First-principles data

GGA-PBE run on tetragonal Gd2Ge2Mg (space group P4/mbm), +0.75% axial strain in the [001] direction finished: average transverse strain = -0.221 %
GGA-PBE run on Pd5NiTe6 (space group P-3m1), -1.5% uniaxial strain along [0001] finished: average transverse strain = 0.483 %
PBE+D3(BJ) run on trigonal S4SnV (space group P-3m1), -1% axial strain in the [1-100] direction finished: average transverse strain = 0.284 %
GGA-PBEsol run on Ta3MoO6 (space group R3), -0.5% uniaxial strain along [0001] finished: average transverse strain = 0.187 %
GGA-PBEsol run on rhombohedral AuCuGe2Zn2 (space group R3m), -2% axial strain in the [0001] direction finished: average transverse strain = 0.770 %
GGA-PBE run on rhombohedral MoO6TaV2 (space group R3), -1% axial strain in the [0001] direction finished: average transverse strain = 0.446 %
PBE+D3(BJ) run on trigonal ordered WS1.5Te0.5 (space group P3m1), -3.6% axial strain in the [1-100] direction finished: average transverse strain = 0.617 %
GGA-PBEsol run on rhombohedral As2In7P5 (space group R3m), -2.4% axial strain in the [0001] direction finished: average transverse strain = 0.596 %
GGA-PBE run on rhombohedral F4NaSc (space group R-3m), +1.6% axial strain in the [0001] direction finished: average transverse strain = -0.288 %
LDA run on Hf2CN (space group R-3m), +3% uniaxial strain along [0001] finished: average transverse strain = -0.671 %
GGA-PBEsol run on SnGe6Si (space group P3m1), +3% uniaxial strain along [0001] finished: average transverse strain = -0.467 %
r²SCAN run on trigonal ordered ZnS0.625Se0.375 (space group P3m1), -2% axial strain in the [1-100] direction finished: average transverse strain = 0.594 %
GGA-PBEsol run on trigonal Ge3Si2Sn (space group P3m1), +1.6% axial strain in the [1-100] direction finished: average transverse strain = -0.354 %
GGA-PBEsol run on tetragonal CMoW (space group I-4m2), +0.8% axial strain in the [110] direction finished: average transverse strain = -0.226 %
GGA-PBEsol run on trigonal calcium nitride hydride (space group P-3m1), -3% axial strain in the [0001] direction finished: average transverse strain = 0.078 %
GGA-PBE run on rhombohedral ordered In0.2Ga0.8As (space group R3m), -1.6% axial strain in the [1-100] direction finished: average transverse strain = 0.380 %
GGA-PBE run on 8H-zinc sulfide (space group P63mc), +1.5% axial strain in the [0001] direction finished: average transverse strain = -0.333 %
GGA-PBEsol run on O3-type sodium chromite, -1% axial strain in the [1-100] direction (remark: not the ground state) finished: average transverse strain = 0.235 %
GGA-PBEsol run on rhombohedral BiIn5Sb4 (space group R3m), +1.5% axial strain in the [0001] direction finished: average transverse strain = -0.358 %
GGA-PBE run on tetragonal BaHf2O6Sr (space group P4/mmm), +2% axial strain in the [010] direction finished: average transverse strain = -0.483 %
GGA-PBEsol run on hexagonal Ga3N8V3 (space group P-6), +1.5% axial strain in the [0001] direction finished: average transverse strain = -0.473 %
GGA-PBE run on hexagonal ordered Al3Si0.5Ge0.5 (space group P-6m2), -1.5% axial strain in the [1-100] direction finished: average transverse strain = 0.536 %
GGA-PBEsol run on tetragonal BiC2GaSc6 (space group P4/mmm), +1% axial strain in the [001] direction finished: average transverse strain = -0.139 %
GGA-PBEsol run on rhombohedral CNTaW (space group R3m), +1.5% axial strain in the [0001] direction finished: average transverse strain = -0.431 %
LDA run on trigonal ordered AlAs0.5Sb0.5 (space group P3m1), +2% axial strain in the [1-100] direction finished: average transverse strain = -0.492 %
PBE+D3(BJ) run on 2H-tin disulfide (space group P-3m1), +0.5% axial strain in the [1-100] direction finished: average transverse strain = -0.134 %
GGA-PBE run on InGaAlP3 (space group P3m1), -0.75% uniaxial strain along [1-100] finished: average transverse strain = 0.185 %
GGA-PBE run on tetragonal BCuGaTe4 (space group I-4), -1% axial strain in the [001] direction finished: average transverse strain = 0.244 %
r²SCAN run on tetragonal O6Pb2RuTi (space group I4/m), +0.8% axial strain in the [001] direction finished: average transverse strain = -0.262 %
r²SCAN run on HfTiB4 (space group P6/mmm), +2.4% uniaxial strain along [0001] finished: average transverse strain = -0.375 %
GGA-PBE run on trigonal CoCu5Sn6 (space group P-3m1), +1% axial strain in the [1-100] direction finished: average transverse strain = -0.350 %
GGA-PBEsol run on hexagonal C2SiTi (space group P63mc), -0.8% axial strain in the [0001] direction finished: average transverse strain = 0.224 %